Simulation summary

We ran DFT-PBEsol on a 2D sheet of ZrS2 (remark: without LO-TO splitting) and found that its highest Γ-point phonon frequency is 342 cm^-1. When Al3Cu8CoTi4 (P4/mmm, tetragonal) is calculated with PET-OMat-S (machine-learned potential) (remark: without LO-TO splitting), the highest Γ-point phonon frequency is 277 cm^-1. When Al2Ga3ScN6 (C222, orthorhombic) is calculated with PET-OMAD-S (machine-learned potential) (remark: without LO-TO splitting), the highest Γ-point phonon frequency is 713 cm^-1. When YI3 (P63/m, hexagonal) is calculated with DFT-r2SCAN (remark: without LO-TO splitting), the highest Γ-point phonon frequency is 180 cm^-1. When NbMo2WSe8 (P3m1, trigonal) is calculated with r2SCAN+D3(BJ) (remark: without LO-TO splitting), the highest Γ-point phonon frequency is 349 cm^-1. We ran DFT-PBEsol on Sn2Mg2P3As (C2, monoclinic) (remark: without LO-TO splitting) and found that its highest Γ-point phonon frequency is 353 cm^-1. We ran DFT-PBEsol on Cr7Ga (I4/mmm) (remark: doubtful; without LO-TO splitting) and found that its highest Γ-point phonon frequency is 329 cm^-1. When L10 PtCo is calculated with DFT-PBEsol (remark: without LO-TO splitting), the highest Γ-point phonon frequency is 224 cm^-1. We ran DFT (LDA) on Ga4Fe3Mn (P4/mmm, tetragonal) (remark: without LO-TO splitting) and found that its highest Γ-point phonon frequency is 275 cm^-1. We ran DFT-PBEsol on SnIn2Cu4Ca (R-3m, rhombohedral) (remark: without LO-TO splitting) and found that its highest Γ-point phonon frequency is 215 cm^-1. When ZnIr2Mn (P4/mmm, tetragonal) is calculated with DFT-PBEsol (remark: not the ground state; without LO-TO splitting), the highest Γ-point phonon frequency is 285 cm^-1. When Cu2Pt9Fe (P4/mmm, tetragonal) is calculated with EAM (force field) (remark: without LO-TO splitting), the highest Γ-point phonon frequency is 202 cm^-1. We ran DFT-PBEsol on FeRh2Nb (P4/mmm, tetragonal) (remark: without LO-TO splitting) and found that its highest Γ-point phonon frequency is 226 cm^-1. We ran DFT-HSE06 on Zr6SiP2 (P-62m, hexagonal) (remark: without LO-TO splitting) and found that its highest Γ-point phonon frequency is 445 cm^-1. When InRuNi2C (P4/mmm) is calculated with DFT-PBEsol (remark: without LO-TO splitting), the highest Γ-point phonon frequency is 551 cm^-1. When Ni5Pt5Co2 (C2/m, monoclinic) is calculated with EAM (force field) (remark: without LO-TO splitting), the highest Γ-point phonon frequency is 258 cm^-1. When PtNi3Co4 (P2/m, monoclinic) is calculated with EAM (force field) (remark: without LO-TO splitting), the highest Γ-point phonon frequency is 307 cm^-1. When Al7As3Sb4 (R3m, rhombohedral) is calculated with SevenNet-l3i5 (machine-learned potential) (remark: without LO-TO splitting), the highest Γ-point phonon frequency is 349 cm^-1. When Ni5Ta (F-43m, cubic) is calculated with SevenNet-l3i5 (machine-learned potential) (remark: without LO-TO splitting), the highest Γ-point phonon frequency is 383 cm^-1. When Cr2Ti4W2Ta (C2/m, monoclinic) is calculated with MACE-MPA-0 (machine-learned potential) (remark: without LO-TO splitting), the highest Γ-point phonon frequency is 230 cm^-1. We ran PET-OMat-S (machine-learned potential) on Ni6Ge2Si (P-62m, hexagonal) (remark: without LO-TO splitting) and found that its highest Γ-point phonon frequency is 390 cm^-1. When NiPtAgCuAl4 (Pmm2) is calculated with SevenNet-l3i5 (machine-learned potential) (remark: without LO-TO splitting), the highest Γ-point phonon frequency is 335 cm^-1. We ran PET-MAD-S 1.6+D3(BJ) (machine-learned potential) on Rb2LiPF6 (Fm-3m) (remark: without LO-TO splitting) and found that its highest Γ-point phonon frequency is 430 cm^-1. We ran PET-OMat-S (machine-learned potential) on TlAuPdZr (F-43m, cubic) (remark: without LO-TO splitting) and found that its highest Γ-point phonon frequency is 109 cm^-1.